formula	case	functional	d_TS(Zn-C), breaking bond [Å]	TS imaginary mode frequency with a frozen slab (absolute value) [1/cm]	net atomic Bader charges summed over the adsorbate in the transition state [e]	ZPE(TS) − ZPE(reactant state) [eV]
the reaction Zn(C2H5)2* → Zn(C2H5)* + C2H5* on Ru(0001) precovered with 9.8 O per nm²	1.02 nm² cell	rev-vdW-DF2	2.10	250	0.42	-0.02